First-principles data

crystal & symmetry & system & method & remark & substitution energy [eV] \\
\hline
wurtzite gallium phosphide & - & substitutional vanadium on the Ga site, 1 out of 18 & PBEsol & - & 1.30 \\
ZrZn3 & P63/mmc & W substituting for Zr, 1 in 6 & LDA & doubtful: it includes the strain energy of another functional's geometry & 2.38 \\
La5P4S & C2/m & As substituting for P (site 1 of 2), 1 in 12 & r2SCAN & - & 0.02 \\
fcc gold & - & substitutional Hf dopant, 1 out of 27 & PBEsol & doubtful & -1.60 \\
Sr3ZnN & R-3m & Mg substituting for Zn, 1 in 7 & r2SCAN & - & 0.24 \\
NbTaAsP & Pc & substitutional Ti on the Ta site (site 1 of 2), 1 out of 8 & r2SCAN & doubtful & -0.51 \\
hR6-calcium disilicide & - & substitutional Sc on the Ca site, 1 out of 8 & LAK & doubtful: it includes the strain energy of another functional's geometry & 0.43 \\
scandium(III) sulfide & Fddd & substitutional vanadium on the Sc site (site 1 of 2), 1 out of 16 & r2SCAN+D3(BJ) & - & 2.87 \\
Ta3In & Pm-3n & Cd substituting for In, 1 in 8 & optB88-vdW & doubtful: it includes the strain energy of another functional's geometry & 0.55 \\
NiAs-type TiSe & P63/mmc & Sc substituting for Ti, 1 in 18 & r2SCAN & - & -0.93 \\
C54 titanium disilicide & - & substitutional Cr on the Si site, 1 out of 24 & PBEsol & - & 1.93 \\
ZrHfGe$_2$ & Pmc2$_1$ & substitutional Pb on the Ge site (next to 2 Ge, 4 Hf and 3 Zr), 1 out of 16 & r2SCAN & - & 2.05 \\
GaNiIrMg & F$\bar{4}$3m & substitutional Pd on the Ni site, 1 out of 8 & OFR2 & doubtful: it includes the strain energy of another functional's geometry & -0.63 \\
In3BN4 & P63mc & C substituting for N (site 1 of 2), 1 in 16 & r2SCAN & - & 2.92 \\
ilmenite nickel titanate & R$\bar{3}$ & substitutional Al on the Ti site, 1 out of 8 & r2SCAN & not the ground state & 2.46 \\
2H-niobium diselenide & P6$_3$/mmc & substitutional Ga on the Nb site, 1 out of 8 & r2SCAN & doubtful: it includes the strain energy of another functional's geometry & 2.37 \\
MnZnGa2 & P4/mmm & Re substituting for Mn, 1 in 8 & r2SCAN & doubtful: it includes the strain energy of another functional's geometry & 1.22 \\
Pd$_5$TiSb & P4/mmm & substitutional Cd on the Sb site, 1 out of 4 & LDA & doubtful: it includes the strain energy of another functional's geometry & 0.06 \\
La3Fe2Sn7 & P2/m & Y substituting for La (next to 4 Fe and 10 Sn), 1 in 6 & PBEsol & - & 0.45 \\
Sc4ZrRh5 & P4/mmm & Ta substituting for Zr, 1 in 4 & MACE-MPA-0 (machine-learned potential) & - & 1.00 \\
red lead & Pbam & substitutional Be on the Pb site (site 2 of 2), 1 out of 12 & r2SCAN & - & -1.72 \\
Rh$_6$SrAs$_4$ & P$\bar{6}$m2 & substitutional Si on the As site (9-fold site), 1 out of 12 & HSE06 & - & -1.17 \\
Ca2LaCu4Si4 & C2/m & Mn substituting for Cu (3-fold site), 1 in 12 & MACE-MPA-0 (machine-learned potential) & - & 0.91 \\
Bi2InSb3Te9 & P3m1 & Pb substituting for Bi (site 1 of 2), 1 in 6 & rVV10 & - & 0.11 \\
InCuAgMg & F$\bar{4}$3m & substitutional Ga on the In site, 1 out of 8 & r2SCAN & doubtful & 0.00 \\
Mo$_2$Ta$_3$ & I4/mmm & substitutional Pb on the Mo site, 1 out of 10 & r2SCAN & - & 1.55 \\
GaIn$_5$Sb$_6$ & Pmm2 & substitutional Pb on the In site (site 1 of 3), 1 out of 20 & r2SCAN & doubtful & 0.87 \\
Rh2NiZn4 & I4/mmm & Al substituting for Zn, 1 in 16 & r2SCAN & - & -1.04 \\
orthorhombic magnesium germanium nitride & Pna2$_1$ & substitutional Ir on the Ge site, 1 out of 8 & PBEsol & doubtful: two programs disagree under PBEsol & 5.00 \\
Sc4Pd2AuIn & R-3m & Ni substituting for Pd, 1 in 8 & MACE-MPA-0 (machine-learned potential) & - & 0.94 \\
Ti$_4$HfN$_5$ & I4/mmm & substitutional Bi on the Hf site, 1 out of 5 & HSE06 & - & 9.48 \\
calcium hexafluorotitanate & Fm$\bar{3}$m & substitutional O on the F site, 1 out of 24 & SOGGA & doubtful: it includes the strain energy of another functional's geometry & 4.09 \\